First-principles data

Task: estimate the r2SCAN+rVV10 result for a free-standing (100) film of 6 cation layers cut from polar orthorhombic (Pca21) Hf0.5Zr0.5O2 (polar axis c, Hf and Zr in alternate planes, 2×1 cell, bare) (remark: not checked against measurements).
Answer: mean M–(μ_2-O) bond distance on the face with positive bound charge 2.02 angstrom, mean net Bader charge of O coordinated to 2 metal atoms at the positive polar face -1.27 e, mean M–(μ_3-O) bond distance on the face with positive bound charge 2.08 angstrom, mean net Bader charge of O coordinated to 3 metal atoms at the positive polar face -1.31 e, mean M–(μ_4-O) bond distance on the face with positive bound charge 2.23 angstrom and mean net Bader charge of O coordinated to 4 metal atoms at the positive polar face -1.34 e